{"compound": "hcp magnesium metal", "space_group": "P6_3/mmc, no. 194", "system": "(0001) in-plane biaxial strain of +1%", "method": "PBE+D3", "lowest zone-center optical phonon frequency (negative if imaginary) [cm⁻¹]": 126.0}
{"compound": "tetragonal AlScIn2N4", "space_group": "I-4m2, no. 119", "method": "r2SCAN", "calculated energy band gap [eV]": 1.31}